Calculated properties

crystal	space group	case	theory	remark	result
GeHf2O6	C2	-	GGA-PBE	doubtful	hole mass (harmonic mean over directions) 3.284 m_e
ordered Mg0.2Zn0.8Se	R3m, #160	constrained to the CdZn4Se5 lattice	LAK	-	hole mass (harmonic mean over directions) 0.401 m_e
MgTe (magnesium telluride)	P63mc, #186	-	r²SCAN	-	hole mass (harmonic mean over directions) 0.514 m_e
In2AlGa3N6	P31m, #157	-1.5% [1-100] uniaxial strain	GGA-PBEsol	-	hole mass (harmonic mean over directions) 0.373 m_e; energy relative to the unstrained cell 2.072 meV/atom; uniaxial stress, positive in tension -3.575 GPa
Ta2O5 (ditantalum pentoxide)	Pmm2, #25	-	GGA-PBE	-	hole mass (harmonic mean over directions) 1.909 m_e
BiNaO2	R-3m, #166	-	r²SCAN	-	hole mass (harmonic mean over directions) 2.491 m_e
SnBa2GeF12	C2/m, #12	-	BLYP	-	hole mass (harmonic mean over directions) 3.617 m_e
ordered Cd0.5Zn0.5Te	P3m1, #156	-	GGA-PBE	-	hole mass (harmonic mean over directions) 0.206 m_e
PbHgCaSe3	P-6, #174	-	GGA-PBE	doubtful: the gap is so narrow that the bands may be inverted	hole mass (harmonic mean over directions) 0.459 m_e
InCuSSe	Cc, #9	-	PBE+U	-	hole mass (harmonic mean over directions) 0.295 m_e
CuPb2TeO6	I4/m, #87	ε_biax = +1% in the (001) plane	r²SCAN	-	hole mass (harmonic mean over directions) 1.383 m_e; largest spin moment on one atom 0.688 μB; energy relative to the unstrained cell 1.540 meV/atom; mean in-plane stress, positive in tension 1.893 GPa
InAlO3	Cm	-	GGA-PBE	doubtful	hole mass (harmonic mean over directions) 2.995 m_e
Pb2ZrTiO6	P4mm	-3.6% biaxial strain in the (100) plane	GGA-PBE	-	hole mass (harmonic mean over directions) 0.487 m_e; energy relative to the unstrained cell 18.75 meV/atom; mean in-plane stress, positive in tension -6.155 GPa
NaMgLaMoO6	F-43m	-	LDA	doubtful	hole mass (harmonic mean over directions) 1.534 m_e
tetragonal BiOBr	P4/nmm	-0.75% uniaxial strain along [100]	optB88-vdW	doubtful	hole mass (harmonic mean over directions) 1.162 m_e
Sc3InN4	R-3m	+0.8% biaxial strain in the (0001) plane	GGA-PBE	doubtful	hole mass (harmonic mean over directions) 0.405 m_e